{"compound": "NiSe (nickel selenide)", "space_group": "P3̄m1", "system": "V(Se) (q = 0) center, Ni-rich limit, 36-atom supercell", "method": "r²SCAN", "remark": "doubtful: it includes the strain energy of another functional's geometry", "E_f [eV]": 2.0}